First-principles data

Formula, Symmetry, System, Functional, Remark, Result
Zn₂BaP₂, I4/mmm, -, r²SCAN+D3(BJ), "doubtful: the average over energy may be far from the value at the Fermi level itself, and can even change the other way", average DOS within approximately ±0.4 eV of the Fermi level 0.042 states/eV per atom
Hf3N4, Fd-3m, "neutral Hf vacancy (6-fold site), 28-atom cell", PBE, -, computed occupied-unoccupied gap 0.000 eV